DFT results

compound	system	functional	remark	result
an O vacancy in a stack of monoclinic HfO2(010) between TiN(001) electrodes	4.2 Å from the electrode's outer plane at interface 2, in the monoclinic HfO2, at a site bonded to 3 Hf, 9.4×10¹³ per cm²	r2SCAN meta-GGA	one site in one model; includes another atom's leaving its site; not checked against measurements	defect formation energy at the electrode Fermi level, referenced to O2 molecules 6.33 eV; E_scav of this O onto an interior N site of the electrode, that N pushed towards or into the interface (negative = favourable) 6.42 eV; gettering energy of this site's O at pre-existing N vacancies in the electrode (negative = favorable) 1.76 eV; ΔE for O transfer from this site to the nearest interface (negative = exothermic) 0.45 eV
La(CF3) + CF3 dissociation channel of the isolated La(CF3)2 molecule	-	B2GP-PLYP-D3(BJ)//ωB97X-D3(BJ)	not checked against measurements; the neutral has a lower form	D_0 3.34 eV
vacuum-separated HfO2 (001) slab containing 6 cation planes and constructed from the non-centrosymmetric orthorhombic structure (space group Pca2_1)	polar axis c, 1×2 cell, with 2 × (OH⁻ added on the positive face and H⁺ added on the negative face), doped with 1 Nb for Hf and 1 N for O per 52 Å² cell, dopants in the middle layers	r²SCAN on r²SCAN+rVV10 geometries	not checked against measurements; sensitive to the arrangement of H; its sign can depend on which middle layer the dopants took	doping-induced shift of the vacuum level at the positive polar face relative to that at the negative polar face 0.14 eV
reaction Al(acac)(CH3)2* → Al(acac)(CH3)* + CH3* on Rh(111)	acac: acetylacetonate	optB88-vdW//rev-vdW-DF2	this method puts whole depositions too far uphill; a bond is so stretched that an adsorbate may be little more than its pieces	reaction energy at infinite separation of the adsorbed species -0.35 eV
GaAs (F-43m) with N on 1.56% of the As sites (3.4×10²⁰ cm⁻³)	periodic array of neutral dopants, at the undoped r2SCAN lattice, no spin-orbit coupling	r2SCAN meta-GGA	not checked against measurements	number of mobile carriers per dopant in the bands of the host 0.00
gaseous Nb(O)H⁻	quartet, anion of: hydridooxoniobium	PBE0-D3(BJ)//ωB97X-D3(BJ)	the doublet is spin-contaminated, so the true gap may differ much; a ground state's spin is unsure	doublet–quartet electronic energy gap (E_D − E_Q) 0.14 eV
amorphous multicomponent oxide with In, Ga and Zn cations in a mole ratio of 2:1:2	O vacancy (charge +1; the missing O was bonded to 1 In and 3 Zn; nearest metals In at 2.2 Å, Zn at 2.2 Å, Zn at 2.3 Å, Zn at 2.5 Å and Zn at 3.7 Å)	HSE06 on r²SCAN geometries	not checked against measurements; a learned potential made the glass; it may ionize in a larger cell; this form is never the stable one in HSE06	root-mean-square width of the entire electron spin resonance spectrum arising from indium, gallium and hydrogen hyperfine interactions 529.7 mT; standard deviation σ of the entire In, Ga and H hyperfine pattern in ESR after removing the nucleus with the largest contribution 22.0 mT; PR_spin (fraction of cell, ≈160 atoms) 0.031
wurtzite GaN with Sc on 33.3% of the cation sites, with the dopants filling adjacent basal planes in turn	stress-free, Ga32Sc16N48 cell	r²SCAN+rVV10	-	calculated density 5.098 g/cm³; effective polar phonon frequency perpendicular to the c axis 536 cm⁻¹; effective frequency of polar phonons polarized along c 504 cm⁻¹
CH2C(O)CHC(C)O* → CH2C(O)CHCO* + C* on Ru(10-11)	-	r²SCAN+rVV10//rev-vdW-DF2	not checked against measurements	reaction energy at infinite separation of the adsorbed species -1.03 eV
an isolated pair of neutral Se and Zr atoms	lowest electronic state found, head-on collision, by centre-of-mass energy	scalar-relativistic PBE0	not checked against measurements	closest-approach distance at 1000 eV 0.622 Å; closest-approach distance at 3000 eV 0.4443 Å
H-covered Ge(110)	reaction H* + H* → H2(g) (recombinative desorption) at two bonded surface atoms (Ge-H and Sn-H), in-plane supercell area 1.36 nm²	r²SCAN+rVV10	this method missed its lab check on barriers; a higher saddle may lie on the way; the surface rearranged as it relaxed	activation energy barrier (E_a) 1.93 eV; energy barrier of the reverse surface reaction, from adsorbed products 1.01 eV
polar Pca2₁ HfO2 with cation-site Nb and anion-site N fractions of 6.25% and 3.12% respectively	zero external stress, one special quasi-random Hf30Nb2O62N2 cell, domain-wall-free switching with interchange of the spacer and polar layers	DFT-LDA	not checked against measurements	ferroelectric switching barrier 126.0 meV per formula unit; relative energy of the reversed state (initial state = 0, dopants not redistributed) 3.4 meV per formula unit; spontaneous polarisation along c, taken as half the switched charge 58.1 μC/cm²